According to r2SCAN+rVV10, Li2SnCl6 (space group P-31m) has a volume per atom of 22.4 Å^3/atom.

At the DFT-PBE level, the (20-21) surface of YbB2 (space group P6/mmm) shows a surface energy per unit area of 1.77 J m⁻².